Calculated properties

PET-OMat-S (machine-learned potential) predicts that Au2 Nb1 in No. 71 has a G$_{H}$ of 50.39 GPa, an E$_{Hill}$ of 137.3 GPa, a ν (Hill average) of 0.362, a polycrystalline longitudinal sound velocity of 3.898 km s⁻¹, a transverse elastic wave velocity in the polycrystal of 1.812 km s⁻¹ and a Debye temperature from elastic constants of 233.7 K.

PET-OMat-S (machine-learned potential) gives LaPtGaN in P4/nmm a G$_{H}$ of 49.03 GPa, an E$_{Hill}$ of 129.5 GPa, an elastic modulus C$_{11}$ of 146.1 GPa, an elastic modulus C$_{12}$ of 102.5 GPa, an elastic modulus C$_{13}$ of 93.54 GPa and an elastic modulus C$_{33}$ of 225.8 GPa.

PET-OMat-S (machine-learned potential) predicts that Nb4Ga3Al in Pmm2 has a G$_{H}$ of 68.24 GPa, an E$_{Hill}$ of 176.9 GPa, a ν (Hill average) of 0.296, a polycrystalline longitudinal sound velocity of 5.612 km s⁻¹, a transverse elastic wave velocity in the polycrystal of 3.019 km s⁻¹ and a Debye temperature from elastic constants of 391.4 K.

PET-OMat-S (machine-learned potential) predicts that W1 Zr4 in No. 87 has a G$_{H}$ of 23.89 GPa, an E$_{Hill}$ of 65.69 GPa, an elastic modulus C$_{11}$ of 114.4 GPa, an elastic modulus C$_{12}$ of 71.36 GPa, an elastic modulus C$_{13}$ of 69.88 GPa and an elastic modulus C$_{33}$ of 140.6 GPa.